Simulation summary

crystal & space group & method & remark & most imaginary phonon frequency [cm-1] & highest phonon frequency [cm-1] & highest longitudinal phonon frequency at gamma [cm-1] \\
\hline
potassium dimesoperiodate & P6$_{3}$/mmc, no. 194 & r2SCAN meta-GGA & has imaginary modes & -57 & 839 & 836 \\